DFT results

## glassy SiO_x at x = 1.5 (Si44O66 structural model), reaction Si-Si + H2O → Si-OH + H-Si of one molecule with one Si-Si bond, at one 2.41 Å bond picked for a low transition state, with the attacked Si bonded to 2 O and 2 Si, and the leaving Si to 4 Si at angles of 97°, 118° and 121° to the bond, with the molecule beside it, before it reacts
r2SCAN+rVV10 results
remark: the glass is a bond-switching model
Si(attacked)–Si(leaving) distance: 2.39 Å
distance between the attacked Si and the O of the molecule: 3.25 Å
separation between the incoming molecule's O and the transferred H: 0.97 Å
Si(leaving)–H(transferred) distance: 3.88 Å

## hydrogenated amorphous silicon-carbon alloy (a-SiC:H) with 42 at.% H (model composition Si40C44H60), reaction Si-Si + HCl → Si-Cl + H-Si of one molecule with one Si-Si bond, at one 2.4 Å bond picked as typical, with the attacked Si bonded to 1 H, 1 C and 2 Si, and the leaving Si to 3 C and 1 Si at angles of 89°, 111° and 119° to the bond, with the molecule beside it, before it reacts
r2SCAN+rVV10 results
remark: the glass is a bond-switching model
Si(attacked)–Si(leaving) distance: 2.40 Å
distance between the attacked Si and the Cl of the molecule: 4.30 Å
separation between the incoming molecule's Cl and the transferred H: 1.36 Å
Si(leaving)–H(transferred) distance: 4.97 Å